## CO adsorbed on an amorphous Si3N4 surface carrying 4.3 F and 4.3 NH per nm², coverage 0.86 per nm², reacted: its C on 1 N and 1 Si, inserted into a surface bond, and in the surface 1 Si-N bond opened
r²SCAN+rVV10 results
remark: not checked against measurements; one small patch, and a learned potential made the glass; the surface is metastable, as it has a lower form; other products may be lower
adsorption energy with surface reaction, referenced to the gas-phase molecule (exothermic negative): -0.55 eV

## ordered Hf0.5Zr0.5O2 (space group #7), H(i)-W(Hf) pair, spin-polarized, total moment 0 μB at charge state +3 and 1 μB at charge state +2
DFT-r2SCAN results
remark: the pair isn't bound at some charges; the host also self-traps holes; such energies were too low in their lab check
vertical PL energy, valence band hole captured by the defect at q = +2: 1.41 eV
vertical absorption energy for exciting a valence band electron to the defect at charge +3: 3.17 eV